Calculated properties

amorphous indium gallium zinc oxide with an atomic ratio of In:Ga:Zn = 2:1:1, In atom (with a share of the trapped electrons; neighbours O at 2.15, 2.22, 2.30, 2.41 and 2.50 Å; nearest metal Ga at 2.80 Å; 1.76 Å from the defect) at an O vacancy holding one H (charge -1; as H on metal; the missing O was bonded to 1 In, 1 Ga and 1 Zn; nearest metals Ga at 1.5 Å, In at 1.8 Å, Zn at 2.1 Å, In at 3.6 Å and In at 3.6 Å) | r2SCAN (remark: a learned potential made the glass; it may ionize in a larger cell; metals trap two of the electrons, and in HSE06 such forms are almost never as stable as charge +1) | increase in s-electron count within the atomic sphere relative to the same atom without the defect 0.11